Within r2SCAN, Ru7Al (space group Fm-3m) (+2.25% shear strain between [110] and [001]) is found to have a mean distance to the nearest neighbour of 2.661 Å, a shortest distance from Ru to its first shell of neighbours of 2.661 Å and a longest distance from Ru to its first shell of neighbours of 2.703 Å.